DFT results

W-site Ge in amorphous W39Si23N38, average over sites | r2SCAN meta-GGA (remark: not checked against measurements; a learned potential made the glass; some hops don't start from their lowest state; some hops differ from the host atom's; sites were chosen for an easy hop of the host's atom) | binding energy to a neighbouring W vacancy (positive if they attract) 0.21 eV
Re on W's site in amorphous W4N, mean over sites | RPBE on r²SCAN geometries (remark: not checked against measurements; a learned potential made the glass; some hops differ from the host atom's; sites were chosen for an easy hop of the host's atom) | binding energy to a neighbouring W vacancy (positive if they attract) -0.04 eV | activation energy of the vacancy hop relative to W's own (barrier difference less binding) 0.29 eV
Ag on W's site in amorphous Ni55W45, mean over sites | PBEsol on r²SCAN geometries (remark: not checked against measurements; a learned potential made the glass; only 1 site gave a value; sites were chosen for an easy hop of the host's atom) | binding energy to a neighbouring W vacancy (positive if they attract) 0.26 eV | barrier to hop into a neighbouring W vacancy 0.31 eV